With r²SCAN+rVV10, we obtain for a surface N atom (bonded to 3 H and Si; donating an H bond to F, donating an H bond to N; level with the adsorbate-free surface's top heavy atom) beside intact adsorbed WF6 on β-Si3N4(10-10) (4.5 NH2/nm², 4.5 NH/nm²) (coverage 0.76 per nm²) (remark: a bond of the surface opens) a shortest bond length N-H of 1.02 Å, a longest bond length N-H of 1.07 Å, a bond length N-Si of 1.83 Å, a hydrogen-bond length from H to its acceptor (donated to N) of 1.68 Å and a hydrogen-bond length from H to its acceptor (donated to F) of 1.74 Å.